r2SCAN run on MgNi3 in R-3m, rhombohedral finished: calculated band gap = 0.00 eV
HSE06 run on CuPd2PtO6 in Cmmm finished: calculated band gap = 0.00 eV